MgMo₅Te₈ (F4̄3m) was studied in r2SCAN meta-GGA, where its Poisson's ratio (Hill) equals 0.369, its polycrystalline longitudinal sound velocity equals 4.143 km/s, its isotropic aggregate VS equals 1.887 km/s and its elastic Debye temperature θD equals 211.6 K. A15 PdV₃ was studied in r2SCAN meta-GGA, where its Poisson's ratio (Hill) equals 0.317, its polycrystalline longitudinal sound velocity equals 6.495 km/s, its isotropic aggregate VS equals 3.363 km/s and its elastic Debye temperature θD equals 468.3 K. Within r2SCAN meta-GGA, O₆Sr₂UZn (Fm3̄m) is found to have a Poisson's ratio (Hill) of 0.327, a polycrystalline longitudinal sound velocity of 5.387 km/s, an isotropic aggregate VS of 2.733 km/s and an elastic Debye temperature θD of 378.3 K. Within SG4, Co₃NbTe₄ (P4̄3m) is found to have a Poisson's ratio (Hill) of 0.343, a polycrystalline longitudinal sound velocity of 3.410 km/s, an isotropic aggregate VS of 1.669 km/s and an elastic Debye temperature θD of 201.4 K.